Simulation summary

With PBEsol, we obtain for Zn2ZrAl (P4/mmm) an elastic Debye temperature of 331.8 K.

Calculations on ordered Si0.5Sn0.5O2 (P2_1/c) with PBEsol yield an elastic Debye temperature of 726.2 K.

Calculations on ScYLa2O6 (P-6m2) with MACE-MPA-0+D3(BJ) (machine-learned potential) yield an elastic Debye temperature of 348.2 K.

With optPBE-vdW, we obtain for ScYNa2S4 (P2/m) an elastic Debye temperature of 402.3 K.

Calculations on ordered In0.5Ga0.5Sb (Pmc2_1) with PBEsol yield an elastic Debye temperature of 215.8 K.

With LDA, we obtain for Al4Cu2Ir (Cmmm) an elastic Debye temperature of 490.8 K.

Calculations on Ba5Sb2OTe (P4/mmm) with PBEsol yield an elastic Debye temperature of 190.6 K.

Calculations on SbGa3NAs3 (Pm) with HSE06 yield an elastic Debye temperature of 281.3 K.

Calculations on AgNi2W (P4/mmm) with PBEsol yield an elastic Debye temperature of 350.5 K.

With PBEsol, we obtain for LuCaSeS (R3m) an elastic Debye temperature of 331.8 K.

Calculations on Ca2ScO3 (Immm) with HSE06 yield an elastic Debye temperature of 709.5 K.

With PBEsol, we obtain for Li2SrTiO4 (I-42m) an elastic Debye temperature of 480.1 K.

With PBEsol, we obtain for cotunnite (PbCl2) (Pnma) an elastic Debye temperature of 149.6 K. As measured, it has a Debye temperature of 148.7 K (orthorhombic, 298 K, from elastic constants, from Hill average velocities, Brillouin scattering elastic constants).

With PBEsol, we obtain for NiRh2Ge (P4/mmm) an elastic Debye temperature of 395.5 K.

Calculations on SrCa2Ga (P4mm) with PBEsol yield an elastic Debye temperature of 227.7 K.

Calculations on zinc orthosilicate (Zn2SiO4) (I-42m) with vdW-DF yield an elastic Debye temperature of 415.8 K. Experimentally, Zn2SiO4 (willemite, R-3) has a Debye temperature of 815 K (298 K, calorimetric, effective value from heat capacity at room temperature).

Calculations on AgYSe2 (P3m1) with PBEsol yield an elastic Debye temperature of 187.5 K.

Calculations on Al2PtIr (Cmme) with PBEsol yield an elastic Debye temperature of 353.6 K.

Calculations on TlNaI2 (R3m) with PBEsol yield an elastic Debye temperature of 100.8 K.

With PBEsol, we obtain for Zn4NiPtLa2 (Amm2) an elastic Debye temperature of 228.9 K.

With HSE06, we obtain for PtTa (Pmma) an elastic Debye temperature of 287.9 K.

With PET-OMAD-S (machine-learned potential), we obtain for Al4NP2As (Amm2) an elastic Debye temperature of 480.8 K.

Calculations on LuLaCsF7 (Amm2) with PBEsol yield an elastic Debye temperature of 249.0 K.

Calculations on RuGe2 (C2/m) with PBEsol yield an elastic Debye temperature of 445.7 K.